Calculations on cubic SrTiO3(100) grown on orthorhombic La3TaO7(100), fit 2 with r2SCAN+rVV10 with HSE06 band edges yield a VBO (SrTiO3 − La3TaO7) of 0.155 eV and a CBO (SrTiO3 − La3TaO7) of -1.44 eV.
With r2SCAN, we obtain for a Tl/CdZnTe2(001) stack an interfacial energy σ of 0.129 J/m².
With r2SCAN+rVV10 with HSE06 band edges, we obtain for R-3m RbErS2(0001) on P-3m1 MgI2(0001) (remark: 4f levels left out) a VBO (RbErS2 − MgI2) of 3.76 eV and a CBO (RbErS2 − MgI2) of 2.79 eV.
With r2SCAN+rVV10 with HSE06 band edges, we obtain for 4H SiC(11-20) grown on tetragonal RbAlF4(001) a VBO (SiC − RbAlF4) of 1.51 eV and a CBO (SiC − RbAlF4) of -5.00 eV.
With r2SCAN+rVV10, we obtain for ZrSe3 on PbI2 an interlayer binding energy of 11.4 meV/Å^2, an interface spacing of 3.65 angstrom and an interfacial dipole of 0.0209 eV.
Calculations on P63/mmc LiNbO2(0001) on P-3m1 MgBe2N2(0001) with r2SCAN+rVV10 yield an ideal work of separation of 1.13 J/m², a shortest interfacial contact distance of 1.92 angstrom and an interfacial dipole of -2.79 eV.
Calculations on scheelite-type ZrGeO4(001) deposited on SiO2(001) [P41212] with r2SCAN+rVV10 yield a shortest interfacial contact distance of 1.66 angstrom and an interfacial dipole of -1.84 eV.
With r2SCAN+rVV10, we obtain for cubic CdF2(111) deposited on cubic Xe(111) an ideal work of separation of 0.181 J/m², a shortest interfacial contact distance of 3.29 angstrom and an interfacial dipole of 0.221 eV.